Computed values

Formula  System  Method  Average ²⁹Si chemical shift [ppm]  max. shielding span Ω(²⁹Si) [ppm]
orthorhombic MgSiN2  element: Si  GIPAW in r2SCAN-L, on the structure from r2SCAN  -48  15